Q: What does r²SCAN give for OsW$_{2}$Ta$_{3}$ (space group Cmmm)?
A: The density is 18.49 g/cm3, the energy above the lowest-energy combination of other phases is 6 meV/atom, the cohesive energy E$_{c}$ is 8.23 eV/atom and the N(E$_{F}$) is 0.44 per eV per atom.

Q: What does r²SCAN give for rock salt strontium telluride?
A: The largest eigenvalue of κ$_{lat}$ (r2SCAN, phonon BTE, T = 300 K) is 9.94 W/m-K and the r2SCAN lattice thermal conductivity for 50 nm grains normalized to the bulk value at 300 K is 54.2 %.

Q: What does r²SCAN give for a Mo$_{4}$Ta(107) slab (space group I4/mmm)?
A: The E$_{surf}$ is 3.26 J/m2.

Q: What does HSE give for TiNb3O6 (space group R-3)?
A: The E$_{form}$ is -2.69 eV/atom.

Task: estimate the r²SCAN result for BeHf$_{3}$N (space group Cmcm).
Answer: volume 15.3 Å3/atom

Q: What does r2SCAN, for the best-conducting or the mean polarisation give for Y$_{3}$C$_{2}$ (space group P$\bar{3}$m1) (remark: above a zero of ε1 at 0.60 eV that is too damped to count)?
A: The energy ħω_pl of the lowest plasma resonance (highest-conductivity or mean polarisation) is 12.46 eV.

Q: What does r²SCAN give for SnHf$_{3}$O$_{8}$ (space group P2)?
A: The largest eigenvalue of κ$_{lat}$ (r2SCAN, phonon BTE, T = 300 K) is 13.13 W/m-K and the κ$_{L}$(isotopically pure)/κ$_{L}$(natural) − 1 (r2SCAN, 300 K) is 0.61 %.

Task: estimate the r²SCAN result for ScLa$_{3}$O$_{6}$ (space group Ia$\bar{3}$) (temperature: 300).
Answer: c-axis lattice thermal conductivity at 300 K from the Boltzmann transport equation with r2SCAN 2.63 W/m-K

Task: estimate the r²SCAN result for MgLuRbS$_{3}$ (space group Cmcm).
Answer: highest Γ-point phonon frequency without LO–TO splitting 429 1/cm, IR intensity ratio I$_{max}$/ΣI 16 %, integrated intensity of the strongest infrared band 298 km/mol per formula unit and total IR intensity per unit volume 12.02 km/mol per Å³

Task: estimate the r²SCAN result for Mg$_{5}$Pr (space group P6/mmm).
Answer: E$_{form}$ -0.06 eV/atom

Q: What does r²SCAN give for Zr$_{3}$YN$_{4}$ (space group Cmmm) (spin-orbit: if heavy)?
A: The intrinsic (phonon-limited) resistivity along the easy transport direction at 300 K is 17.21 uOhm cm, the ratio of the largest to the smallest principal resistivity is 1.05, the phonon-limited resistivity at 77 K from the Ziman formula (r2SCAN, including any spin-orbit correction) is 1.54 uOhm cm, the d ln ρ$_{e}$-ph/dT at T = 300 K (r2SCAN, SOC-corrected where applicable) is 0.434 % per K, the Drude relaxation time at 300 K (r2SCAN, with any spin-orbit correction) is 6.0 fs and the ħω_p (r2SCAN, incl. any SOC correction) is 6.81 eV.

Task: estimate the r2SCAN+rVV10 result for a rutile tin dioxide(210) slab.
Answer: E$_{surf}$ 1.84 J/m2

Q: What does r²SCAN give for Bi$_{3}$Sr$_{5}$O (space group I4/mcm)?
A: The magnetic moment is 0.00 μB/atom.

Task: estimate the r²SCAN result for AlSiCN (space group P3m1).
Answer: piezoelectric d coefficient for hydrostatic loading 0.48 pC/N, minimum principal converse piezoelectric coefficient d with the field along the polar axis -1.1 pC/N, maximum shear piezoelectric coefficient 3.5 pC/N and max. thickness-shear k² 2.4 %

Task: estimate the r²SCAN result for TaMgN$_{2}$ (space group I4$_{1}$/amd).
Answer: spectral width of the transparent region above the lowest plasmon frequency 0.15 eV, bandwidth of hyperbolic dispersion 1.25 eV, CIELAB chroma C*$_{ab}$ 42, L* 74, a* value 16 and CIE b* 38

Q: What does r²SCAN give for ZnSc$_{4}$S$_{2}$ (space group Cmcm)?
A: The shear modulus is 46 GPa and the Young modulus is 117 GPa.

Q: What does Boltzmann equation in r2SCAN give for Gd3SbO7 (space group Cmcm) (remark: without scattering by spins)?
A: The r2SCAN Boltzmann-transport lattice thermal conductivity anisotropy (highest/lowest direction) at 300 K is 1.47, the r2SCAN phonon thermal conductivity κ$_{ph}$ in the direction of poorest heat conduction at 300 K is 1.54 W/m-K and the r2SCAN BTE lattice thermal conductivity at 300 K, averaged over x, y and z is 1.83 W/m-K.

Task: estimate the HSE result for MgLi$_{2}$Br$_{4}$ (space group Cmmm).
Answer: calculated bandgap 5.84 eV

Q: What does r²SCAN give for a NbTi$_{2}$O$_{6}$(100) slab (space group P4$_{2}$/mnm)?
A: The E$_{surf}$ is 0.98 J/m2.

Task: estimate the r2SCAN+rVV10 result for SnZnY (space group P6$_{3}$/mmc).
Answer: volume 22.4 Å3/atom

Q: What does r²SCAN give for Ti4AgIn (space group Cmmm)?
A: The volume is 17.9 Å3/atom.

Task: estimate the r2SCAN with independent particles and HSE06's gap, where absorption reaches 1 per μm result for orthorhombic CaTiO3 (space group Pnma) (gap: HSE06, wavelength: 589, thickness: 500).
Answer: optical absorption edge taken at α = 1 μm⁻¹ 3.99 eV

Q: What does phonons alone in r2SCAN, at 300 K give for Zr4GaGe7 (space group Pmm2) (spin-orbit: if heavy)?
A: The phonon-limited electrical resistivity at 300 K is 28.00 uOhm cm and the electron MFP at 300 K (r²SCAN, incl. SOC correction if any) is 11.9 nm.

Q: What does HSE06 with independent particles give for RbCuO2 (space group Cmcm)?
A: The Abbe number from the HSE06 band structure is 9.6 and the electronic contribution to the relative permittivity from HSE06 bands at the independent-particle level is 3.44.